First-principles data

vdW-DF-cx gives SnHfIn$_2$Cu$_2$O$_8$ (Imm2) a N(E) within ~0.4 eV of E$_F$ of 0.312 states/eV per atom, a spin polarization P close to the Fermi level of -29.80 % and a max. atomic spin moment m$_s$ of 0.145 μ_B.
r²SCAN gives ordered PdSbTe$_{0.75}$Se$_{0.25}$ (R3) a N(E) within ~0.4 eV of E$_F$ of 0.413 states/eV per atom and a formation energy referenced to the P213 phases of PdSbSe and PdSbTe of 8.656 meV atom⁻¹.
AM05 gives Mo$_3$CrTi$_2$N$_6$ (P$\bar{3}$1m) a N(E) within ~0.4 eV of E$_F$ of 0.389 states/eV per atom.
PBE predicts that Ti$_6$CN$_5$ (Cmmm) has a N(E) within ~0.4 eV of E$_F$ of 0.385 states/eV per atom, a VRH shear modulus G of 195.9 GPa and a VRH Young's modulus of 474.6 GPa.
LDA predicts that Zr substituting for Ti in TiWCN (P3m1) (25% Zr) has a N(E) within ~0.4 eV of E$_F$ of 0.469 states/eV per atom and a max. atomic spin moment m$_s$ of 0.000 μ_B.
PBEsol gives a neutral nitrogen-on-carbon antisite (N$_{C}$) in Ti$_3$CN$_2$ (C2/m) (30-atom cell) a N(E) within ~0.4 eV of E$_F$ of 0.354 states/eV per atom.
PBEsol predicts that cadmium replacing indium (Cd$_{In}$) in InBP$_2$ (P3m1) (1 in 9) has a N(E) within ~0.4 eV of E$_F$ of 0.165 states/eV per atom.
r²SCAN gives H-phase AlTi$_2$C a N(E) within ~0.4 eV of E$_F$ of 0.372 states/eV per atom.
PBE+D3(BJ) gives a neutral S vacancy (next to 2 Nb and 1 Sn) in NbSnS4 (P2/m) (24-atom cell) a N(E) within ~0.4 eV of E$_F$ of 0.341 states/eV per atom.
r²SCAN predicts that ordered Zr$_{0.5}$Ti$_{0.5}$PdSi$_2$ (Pm) has a N(E) within ~0.4 eV of E$_F$ of 0.334 states/eV per atom.
r²SCAN+D3(BJ) gives a neutral zirconium-on-hafnium antisite (Zr$_{Hf}$) in ordered Hf$_{0.5}$Zr$_{0.5}$SeTe (P$\bar{3}$m1) (24-atom cell) a N(E) within ~0.4 eV of E$_F$ of 0.221 states/eV per atom.
GFN1-xTB (tight binding) predicts that chromium replacing molybdenum (Cr$_{Mo}$) in MoTiS$_4$ (P$\bar{6}$m2) (1 in 4) (remark: doubtful: it relaxed to a cell whose proportions differ from the given one's by over 8%) has a N(E) within ~0.4 eV of E$_F$ of 0.476 states/eV per atom.
PBE predicts that A15 AuZr$_3$ (remark: doubtful: the average over energy may be far from the value at the Fermi level itself, and can even change the other way) has a N(E) within ~0.4 eV of E$_F$ of 0.960 states/eV per atom.
vdW-DF-C09 predicts that a neutral La-on-Y antisite (site 1 of 2) in LaY3P4 (I4/mmm) (32-atom cell) has a N(E) within ~0.4 eV of E$_F$ of 0.137 states/eV per atom.
PBE predicts that a neutral palladium-site vacancy (V$_{Pd}$) in MnP-type palladium monosilicide (Pnma) (32-atom cell) has a N(E) within ~0.4 eV of E$_F$ of 0.284 states/eV per atom.
r²SCAN+SOC predicts that In$_2$Au$_4$Rb (I4/mcm) has a N(E) within ~0.4 eV of E$_F$ of 0.345 states/eV per atom.